Calculated properties

We ran PBE on a (0 0 1) slab of AuIn4 (No. 68) (film 12.8 angstroms in thickness) (remark: doubtful: it includes the strain energy of another functional's geometry) and found that its specific surface energy is 0.53 J/m^2. When a (0 0 1) slab of TiNiSi (No. 129) (film 6.2 angstroms in thickness) is calculated with MACE-MPA-0 (machine-learned potential), the specific surface energy is 1.91 J/m^2. We ran vdW-DF on a neutral selenium-site vacancy (VSe) in 2H-MoSe2 (No. 194) (24-atom host supercell, Se-rich regime) (remark: doubtful: it includes the strain energy of another functional's geometry) and found that its formation energy is 2.28 eV. We ran PBE on Ge3Si5 (No. 8) (remark: doubtful: it includes the strain energy of another functional's geometry) and found that its E_f is 0.02 eV/atom. We ran MACE-MPA-0 (machine-learned potential) on a (11-20) slab of LiAgH3 (No. 161) (film 5.0 angstroms in thickness) and found that its specific surface energy is 0.24 J/m^2. When a (1 0 0) slab of In2AlNAs2 (No. 44) (film 3.8 angstroms in thickness) is calculated with PBE, the electron affinity is 4.19 eV. We ran LDA on the (100) surface of Ti8CN3 (Cmmm) (7.0 Å film) and found that its WF is 2.93 eV. When a 2D slab of Hf2Sn2Se5S3 is calculated with PBEsol, the computed band-gap energy is 0.00 eV. We ran LDA on a (1 0 1) slab of YTi2Ga4 (No. 139) (film 8.3 angstroms in thickness) and found that its ⟨dNN⟩ is 2.608 Å, its height difference between the highest and lowest nuclei in the film is 6.461 Å and its minimum distance between any two atoms is 2.483 Å. When neutral antisite aluminum on the gallium sublattice (AlGa) in In2GaAlN4 (No. 156) (32-atom simulation cell, with respect to the elemental phases) is calculated with LDA (remark: doubtful: it includes the strain energy of another functional's geometry), the formation energy is -1.67 eV. When InTe (I4/mcm) is measured, the density is 6.29 g/cm³ (298 K). We ran PBEsol on InTe (No. 194) and found that its lattice parameter along the a axis is 4.255 Å, its c is 7.548 Å, its D_calc is 6.803 g/cc, its ⟨dNN⟩ is 3.098 Å and its mean interatomic distance between indium and its 6 nearest neighbouring atoms is 3.098 Å. We ran HSE06@PBE on a (110) film of InP (about 13 Å thick, with As for the outermost P) and found that its electron affinity is 3.87 eV. When VCoSi (F-43m) is calculated with PBE, the CBM effective mass is 0.35 m₀. We ran HSE06@PBE on a (10-10) slab of wurtzite SiC (H-terminated 5.4 Å slab) and found that its electron affinity is 1.21 eV. When a (0 1 0) slab of InGaAlP3 (No. 8) (film 7.9 angstroms in thickness) is calculated with LDA (remark: doubtful: it includes the strain energy of another functional's geometry), the specific surface energy is 0.92 J/m^2. When a 2D slab of SnGeSb4Se8 (No. 12) (1 ML) is calculated with rVV10, the ionization potential (IP) is 5.46 eV. When the (001) surface of Cu2Sb-type MnAlGe (P4/nmm) (5.8 Å film) is calculated with PBE (remark: doubtful: it includes the strain energy of another functional's geometry), the specific surface energy is 1.18 J/m^2. We ran LDA on a (1 1 0) slab of IrNiGeSi (No. 25) (film 9.1 angstroms in thickness) (remark: doubtful: it includes the strain energy of another functional's geometry) and found that its specific surface energy is 1.30 J/m^2. We ran LDA (VWN) on an yttrium-for-hafnium substitution (YHf) in Hf2CSn MAX phase (doped with 25% yttrium) and found that its electronic density of states near the Fermi level (within about 0.4 eV) is 0.335 states/eV per atom. We ran r2SCAN on Ga5InN6 (No. 156) and found that its lattice parameter along the a axis is 3.238 Å and its c is 15.91 Å. We ran RPBE on a (1 0 0) slab of NbWO4 (No. 119) (film 4.0 angstroms in thickness) and found that its electronic density of states near the Fermi level (within about 0.2 eV) is 0.443 states/eV per atom. We ran LDA on neutral antisite cadmium on the zinc sublattice (CdZn) (site 1 of 2) in Mg2CdZn2O5 (No. 160) (30-atom simulation cell, with respect to the elemental phases) (remark: doubtful: it includes the strain energy of another functional's geometry) and found that its formation energy is 0.72 eV. When a (0 1 0) slab of GaAlP2 (No. 26) (film 13.3 angstroms in thickness) is calculated with r2SCAN, the specific surface energy is 0.94 J/m^2. We ran PBEsol on a titanium-for-niobium substitution (Ti_Nb) in NbV2MoO6 (No. 146) (sublattice concentration 1/4) (remark: doubtful) and found that its total spin moment per cell is 11 μB and its largest single-site spin moment (m_max) is 1.588 μB. When Cu2InAlO4 (C2/m) is calculated with PBE (remark: doubtful: it includes the strain energy of another functional's geometry), the E_f is -1.54 eV/atom. When a (11-20) slab of TiSiC2 (No. 186) (film 8.1 angstroms in thickness) is calculated with PBEsol, the ionization potential (IP) is 4.33 eV. We ran r2SCAN on a (0 0 1) slab of NaSbO2 (No. 15) (film 4.4 angstroms in thickness) and found that its computed band-gap energy is 2.98 eV. When a sheet of Mo3ReS8 is calculated with rev-vdW-DF2, the WF is 4.57 eV. We ran r2SCAN on Mg2HgZnO4 (Amm2) and found that its lattice parameter along the a axis is 3.308 Å, its b-axis lattice constant is 7.862 Å and its c is 8.429 Å. When a (0 0 1) slab of B31 MnP (film 8.8 angstroms in thickness) is calculated with SevenNet-0 (machine-learned potential), the specific surface energy is 1.57 J/m^2. We ran PBEsol on HfSi2N4 (No. 122) and found that its cell volume per atom is 10.3 Å3/atom. When alpha-BeBr2 is calculated with HSE06@PBE, the computed largest gap near EF is 6.527 eV and the computed E_gap (HOMO-LUMO) is 6.527 eV.